The (110) surface plane of bcc In (15.7 Å film) was studied in DFT-PBEsol, where its average nearest-neighbor distance equals 3.209 Å, its vertical distance between the film's topmost and bottommost nuclei equals 13.28 Å and its separation of the closest pair of atoms equals 3.209 Å.